DFT results

Crystal & Case & Theory & Remark & σ_peak (O K-edge absorption, 1st of 3 peaks) [Mb] & O K-edge absorption cross section at the 2nd of 3 peaks [Mb] & O K-edge XANES peak cross-section (peak 3 of 3) [Mb] \\
\hline
a-InGaZnO4 at a low density of 4.75 g/cm³ & O atom (neighbours Ga at 1.84 Å (which has 4 O), Zn at 2.02 Å (4 O), In at 2.09 Å (6 O)), pristine, quenched model 3, 1 eV broadening, energies calibrated against the measured ZnO peak & r2SCAN with half a core hole & not checked against measurements; a learned potential made the glass & 1.17 & 0.53 & 0.49 \\